When monoclinic HOSc in P2_1/c, no. 14 is calculated with DFT-HSE06, the average volume per atom is 11.1 A^3/atom. We ran HSE06+D3 on KCdGaSb2 in Pnma and found that its heat of formation is -0.30 eV/atom. We ran r2SCAN+U on tetragonal Cu2O8Sr5 in I4/mmm, no. 139 and found that its bulk elastic modulus is 106 GPa. We ran DFT-r2SCAN on monoclinic O11SnSrV2W in Pc, no. 7 and found that its average volume per atom is 14.7 A^3/atom. We ran DFT-r2SCAN on In5Te4Br in I4/mmm and found that its net magnetization is 0.00 μB per atom. When BiO2Y2 (I4/mmm) is measured, the band gap is 0 eV (a metal, no gap). We ran DFT-r2SCAN on tetragonal BiO2Y2 in I4/mmm, no. 139 and found that its theoretical energy band gap is 0.00 eV. We ran DFT-r2SCAN on rhombohedral Mg3N7Zr4 in R3, no. 146 and found that its heat of formation is -1.66 eV/atom. We ran Boltzmann equation in the hybrid HSE06 on rhombohedral Ba3In2Lu2O9 in R3, no. 146 (temperature: 300) and found that its HSE06-BTE ⟨κl⟩ at 300 K is 1.85 W/m-K, its HSE06 Boltzmann-transport lattice thermal conductivity κl along the poorest-conducting direction at 300 K is 1.66 W/m-K, its HSE06 Boltzmann-transport lattice thermal conductivity anisotropy (highest/lowest direction) at 300 K is 1.18, its mean relative phonon linewidth at 300 K (HSE06) is 5.4 % and its HSE06 coherence fraction κC/(κP + κC) at 300 K is 28 %.